DFT results

lead tin selenide (Pb$_4$SnSe$_5$) [I4/mmm], (001) biaxial strain, ε = +2% by PET-OMAD-S (machine-learned potential) => elastic strain energy 8.785 meV atom⁻¹, mean in-plane stress (negative in compression) 2.377 GPa